Q: What does r2SCAN give for Dy<sub>3</sub>GaS<sub>6</sub>(021) [Cmc2<sub>1</sub>]?
A: The surface energy per unit area is 0.6 J m-2.

Q: What does HSEsol give for Mg<sub>2</sub>Zn<sub>2</sub>TeSe<sub>3</sub> [C2] (remark: without LO-TO splitting)?
A: The ω<sub>max</sub>(Γ) is 294 cm-1.

Q: What does r2SCAN+rVV10 give for Sc2IrGa8 [P4/mmm]?
A: The E<sub>form</sub> is -0.5 eV per atom.

Q: What does PBEsol give for CaPd2Au4 [I4/mmm]?
A: The E<sub>form</sub> is -0.4 eV per atom.